ordered Hf₀.₂₅Zr₀.₇₅C (Pm-3m) / r2SCAN / net magnetic moment μ 0.00 μ_B/atom
FeInSn (Fddd) / r2SCAN / net magnetic moment μ 0.79 μ_B/atom
MnFeSn4 (I422) / r2SCAN / net magnetic moment μ 0.00 μ_B/atom
CaMn4Al8 (I4/mmm) / PBEsol / net magnetic moment μ 0.00 μ_B/atom
V₄Zn₅ (I4/mmm) / r2SCAN / net magnetic moment μ 0.00 μ_B/atom
SrCo₄(TeO₃)₄Cl₂ (C2/c) / r2SCAN+U+rVV10 / net magnetic moment μ 0.00 μ_B/atom
Ba₃Ti₃O₈ (C2/m) / r2SCAN (remark: the magnetic order is undecided) / net magnetic moment μ 0.14 μ_B/atom
Sr₃Ta₂O₈ (R-3m) / HSE06 / net magnetic moment μ 0.00 μ_B/atom
Ba2LaFe3O9 (P4/mmm) / r2SCAN / net magnetic moment μ 0.25 μ_B/atom
Sc₅Ge₃ (P6₃/mcm) / r2SCAN / net magnetic moment μ 0.00 μ_B/atom
Ce3Ni6Ga5 (Immm) / r2SCAN (remark: the magnetic order is undecided) / net magnetic moment μ 0.00 μ_B/atom
AcP (P6₃/mmc) / r2SCAN+rVV10 / net magnetic moment μ 0.00 μ_B/atom
TiGa₆ (P6₃/mmc) / r2SCAN / net magnetic moment μ 0.00 μ_B/atom
Fe₆Co (R-3m) / r2SCAN / net magnetic moment μ 2.50 μ_B/atom
normal spinel MgAl₂O₄ / HSE06 / net magnetic moment μ 0.00 μ_B/atom
CaMn₆GaGe₅ (P-6m2) / r2SCAN / net magnetic moment μ 0.00 μ_B/atom
HgAsP (I2₁2₁2₁) / r2SCAN / net magnetic moment μ 0.00 μ_B/atom
ordered GaSb₀.₂₅As₀.₇₅ (P-43m) / r2SCAN / net magnetic moment μ 0.00 μ_B/atom
Cs₃OBr (P6₃/mmc) / r2SCAN / net magnetic moment μ 0.00 μ_B/atom
rhombohedral Cr₂Se₃ (R-3) / r2SCAN / net magnetic moment μ 1.20 μ_B/atom
Rh₃Sn (P6₃/mmc) / r2SCAN / net magnetic moment μ 0.00 μ_B/atom
LiSrRhF₆ (P312) / r2SCAN / net magnetic moment μ 0.00 μ_B/atom
Zr₅CdPb₃ (P6₃/mcm) / r2SCAN / net magnetic moment μ 0.00 μ_B/atom
Li2MnSi2O6 (Fdd2) / r2SCAN+U / net magnetic moment μ 0.00 μ_B/atom